DFT results

PBE+D3(BJ) predicts that a freestanding sheet of ordered In<sub>0.5</sub>Ga<sub>0.5</sub>Se [R3m] (number of layers: 2) (remark: doubtful) has an electron affinity of 4.7 eV.
HSE03 predicts that a neutral oxygen vacancy in a sheet of lithium hydroxide (periodic cell with 24 atoms) (remark: doubtful) has an electron affinity of 1.6 eV.
DFT (PBEsol) predicts that a (010)-oriented surface of Ba1 O2 S2 Sr1 Zn2 [Amm2] (7.7 Å thick film) has an electron affinity of 2.7 eV.
r2SCAN+SOC gives a (001) surface slab of magnesium telluride (about 12 Å thick, with selenium in place of the outermost tellurium) an electron affinity of 3.4 eV.
DFT (r2SCAN) predicts that a (010)-oriented surface of B4 N3 P1 [Cm] (6.8 Å thick film) has an electron affinity of 4.3 eV.
DFT (PBEsol) predicts that a (0001)-oriented surface of α-quartz silicon dioxide [P3<sub>2</sub>21] (9.1 Å thick film) has an electron affinity of 4.7 eV. When SiO2 (phase not stated) is measured, the electron affinity is 0.9 eV.
HSE06@PBE gives the (001) surface of rock-salt MgSe [Fm-3m] (16.3 Å film) an electron affinity of 3.0 eV.
DFT (PBEsol) gives a freestanding sheet of In1 Sb3 Te6 (remark: doubtful) an electron affinity of 4.6 eV.
DFT (PBEsol) gives a (110)-oriented surface of ordered Sn<sub>0.5</sub>Si<sub>0.5</sub>O<sub>2</sub> [C222<sub>1</sub>] (5.1 Å thick film) an electron affinity of 5.6 eV.
WC+SOC gives the (11-20) surface of CuPt-ordered Ga2PAs [R3m] (8.0 Å film) an electron affinity of 4.1 eV.
DFT (PBE) predicts that the (11-20) surface of 2H-SiC [P63mc] (9.3 Å film, hydrogen-capped) has an electron affinity of 2.2 eV.
DFT (PBEsol) gives a (100)-oriented surface of ordered Hf<sub>0.5</sub>Zr<sub>0.5</sub>O<sub>2</sub> [P2<sub>1</sub>] (5.0 Å thick film) an electron affinity of 3.9 eV.
DFT (PBE) gives a neutral arsenic antisite on the phosphorus site (site 3 of 3) in a sheet of As1 P1 (periodic cell with 36 atoms) an electron affinity of 3.9 eV.
vdW-DF-C09 gives the (001) surface of GeSiO4 [P2/c] (7.0 Å film) an electron affinity of 4.6 eV.
DFT (PBEsol) gives the (100) surface of InScO3 [C2/m] (11.5 Å film) an electron affinity of 4.2 eV.
HSE06@PBE predicts that the (100) surface of CsInSe3 [P21/c] (8.0 Å film) has an electron affinity of 2.6 eV.
PBE+D3(BJ) predicts that a (110)-oriented surface of zinc-blende aluminium phosphide (7.8 Å thick film) has an electron affinity of 4.4 eV.
PBE+D3(BJ) gives a freestanding sheet of Pt1 S4 Sn1 [C2/m] (number of layers: 3) an electron affinity of 5.1 eV.
DFT (PBE) gives a (10-10)-oriented surface of Ga1 In1 S3 [R32] (3.7 Å thick film) an electron affinity of 4.5 eV.
DFT (LDA) gives a (11-20)-oriented surface of Ga1 In1 Mg1 O4 [R3m] (8.3 Å thick film) an electron affinity of 4.4 eV.
DFT (LDA) gives a freestanding sheet of Hf2 S2 Se4 Zr1 [Cm] (1L) an electron affinity of 5.4 eV.
HSE06@PBE predicts that a freestanding sheet of ordered Cd<sub>0.5</sub>Zn<sub>0.5</sub>Br<sub>2</sub> [C2/m] (1L) has an electron affinity of 3.4 eV.
vdW-DF-cx gives the (001) surface of ZnP2O6 [C2/c] (9.5 Å film) an electron affinity of 4.9 eV.
hybrid DFT (HSE06) predicts that a (110)-oriented surface of Ca1 Cl1 P1 Sr1 [P4/mmm] (15.2 Å thick film) has an electron affinity of 2.3 eV.